B11 ZrAg, r2SCAN-relaxed structure
functional: PBEsol + Boltzmann transport with a constant mean free path
remark: the same calculation in r2SCAN missed its lab check; a component's sign depends on the scattering that is assumed
ordinary RH (B ∥ a, B → 0, 295 K): 1.62 ×10⁻¹⁰ m³/C
low-field ordinary RH (295 K, H ∥ c): -0.652 ×10⁻¹⁰ m³/C
orientationally averaged weak-field ordinary Hall coefficient at 295 K: 0.864 ×10⁻¹⁰ m³/C

H2 adsorbed on the Ir(111) surface precovered with 6.8 × 10^14 I atoms/cm², 1.03 nm² of surface per periodic cell
functional: RPBE//rev-vdW-DF2
remark: the same calculation in rev-vdW-DF2 missed its lab check on clean surfaces; an adsorbed state may be short-lived
adsorption energy, with more negative values meaning stronger binding: 0.02 eV
ΔΔE_ads vs. clean surface (positive = weaker binding): -0.01 eV

Ta(110) with 0.8 F per nm² on its terrace, etch step *TaOF2 + *F → TaOF3(g) (the Ta is an adatom, and takes F from the terrace), 1.23 nm² cell
functional: RPBE//r²SCAN+rVV10
remark: not checked against measurements; a higher saddle may lie on the way; its electronic state is in doubt
energy barrier: 0.58 eV
Ea,rev (from the adsorbed products): 0.26 eV
overall activation energy with desorption included, taken as the largest climb from any state to a later one: 1.90 eV

platinum (Fm-3m), freestanding 1.36 nm thick membrane with (111) surface orientation, made, 6 ML, T = 300 K, I ∥ [10-1]
functional: RPBE on rescaled PBEsol geometries
remark: not checked against measurements
ballistic conductance normalised to width: 31.0 G₀/nm
G_ballistic/A: 1.73 ×10¹⁵ S/m²
area-normalized ballistic conductance relative to bulk: 0.863
conductivity relative to bulk at the same constant relaxation time: 0.748

MoS2 (2H polytype, P63/mmc) containing 7.7×10²⁰ As atoms per cm³ on 2.08% of its S lattice sites, bulk layered phase, periodic dopants (q = 0), cell fixed to the undoped r2SCAN+rVV10 lattice
functional: r²SCAN on r²SCAN+rVV10 geometries
remark: the same calculation in HSE06 missed its lab check
relative change in the optical effective mass due to spin-orbit coupling for the undoped host at the same hole density in the rigid-band approximation: 0.0 %

perovskite-phase SrTiO3 with 2 tantalum substituted for titanium and 1 strontium vacancy for every 4 formula units, energetically preferred among sampled configurations, mechanically free, C2 structure
functional: DFT (PBEsol)
remark: not checked against measurements
ω_min of the optical phonons at Γ (19-atom cell, nonanalytic term excluded): 28 cm⁻¹
max. optical phonon freq. at Γ (19-atom cell, no NAC): 888 cm⁻¹

the fourth transition state in the aqueous cleavage of the Hf-O bond of Hf(OH)3-OHf(OH)3 (a cluster model of HfO2) by two HF, 3 further explicit waters, etchant at 1 mol/L, its parts already together, a path on which the metal first binds the new group; at this point: Hf-O breaks
functional: ωB97M-V/SMD//B3LYP-D4
Wiberg bond order (WBO) of the hafnium–oxygen bond to the leaving group: 0.06
intrinsic atomic orbital partial charge on the central hafnium atom: 1.85 e
charge of the departing O atom in the intrinsic atomic orbital basis: -0.69 e

tungsten (Im-3m), freestanding 0.9 nm thick membrane with (110) surface orientation, made, 4 ML, T = 300 K, I ∥ [001]
functional: RPBE on rescaled r²SCAN geometries
remark: not checked against measurements
ballistic conductance normalised to width: 16.1 G₀/nm
G_ballistic/A: 1.38 ×10¹⁵ S/m²
area-normalized ballistic conductance relative to bulk: 1.53
conductivity relative to bulk at the same constant relaxation time: 1.32

vacancy of Se beside a vacancy of Se in free-standing monolayer PdSe2 (pentagonal)
functional: HSE06 hybrid DFT
remark: a hybrid suits the metal reservoir poorly; not checked against measurements
E_f(q = 0), referenced to bulk Se: 4.78 eV
ΔEf, neutral charge state, Se-rich conditions: 4.78 eV
ΔEf, neutral charge state, Pd-rich conditions: 3.48 eV

otherwise H-covered 4H-SiC(11-20), reaction CH3* → CH2* + H* (decomposition of an adsorbed fragment; the group's H moves to a surface C atom that is bonded to its site) at two bonded surface atoms (Si-CH3 and bare C), 1.07 nm² cell
functional: r²SCAN+rVV10
change in activation barrier due to zero-point energy: -0.16 eV
ZPE correction to the reaction energy: -0.06 eV

OsOF2 + F⁻ channel of DEA to gaseous OsOF3
functional: ωB97M-V//ωB97X-D3(BJ)
remark: not checked against measurements
reaction threshold energy from thermochemistry at 0 K: 0.14 eV

isolated neutral C–Nb atom pair, lowest state found, E(AB) − E(A) − E(B)
functional: scalar-relativistic Hartree-Fock
remark: not checked against measurements
E_int at R = 0.9 Å: 63.14 eV
E_int at R = 1 Å: 36.19 eV
E_int at R = 1.1 Å: 20.02 eV
E_int at R = 1.2 Å: 10.39 eV
E_int at R = 1.3 Å: 4.774 eV
E_int at R = 1.4 Å: 1.659 eV